HZO (HfZrO4) in #65, Ca dopant on a Zr site (CaZr); r2SCAN; closest calcium–oxygen distance, charge state -1: 2.23 Å; Ca dopant offset from the lattice site at q = -1: 0.08 Å